ZrSnO<sub>4</sub> (zirconium tin oxide) (I-4m2) / PET-OMat-S (machine-learned potential) / atomic volume 14.5 Å³ per atom
Cu<sub>2</sub>SSe<sub>5</sub>Sn<sub>2</sub>Y<sub>2</sub> (P1) / DFT (PBEsol) (remark: doubtful: the cells may differ in a second way, such as a distortion that only some of them made, so their differences needn't come from the stated change) / theoretical electronic band gap 0.93 eV
PdCu<sub>6</sub>Zn intermetallic (P4/mmm) / optB88-vdW (remark: doubtful: it includes the strain energy of another functional's geometry) / ΔE<sub>f</sub> -0.07 eV atom⁻¹
N<sub>2</sub>OScTa (Fmm2) / MACE-MPA-0 (machine-learned potential) / atomic volume 12.7 Å³ per atom
MnFe<sub>2</sub>Co intermetallic (R-3m) / DFT (PBEsol) (remark: doubtful) / atomic volume 10.3 Å³ per atom
VRuCoSi3 (R3m), at 6 GPa / SevenNet-l3i5 (machine-learned potential) (remark: without LO-TO splitting) / top zone-centre optical mode 355 cm-1
FeWB<sub>4</sub> (iron tungsten boride) (Immm) / hybrid DFT (HSE06) (remark: doubtful) / ΔE<sub>f</sub> -0.11 eV atom⁻¹
Ti2NbAl5 (Pmm2) / DFT (PBEsol) / atomic volume 15.7 Å³ per atom